DFT results

Q: What does r2SCAN (VASP, on a learned potential's structure, cutoff ev: 450, mesh ang: 45, semicore: True) give for a Σ17(530) molybdenum grain boundary?
A: The grain boundary energy is 2.08 J m⁻².

Q: What does DFT-r2SCAN give for a Σ11(113) grain boundary in Cu?
A: The grain boundary energy is 0.36 J m⁻², the GB excess volume is 0.152 angstrom and the resistance-area product is 0.061 fΩ m².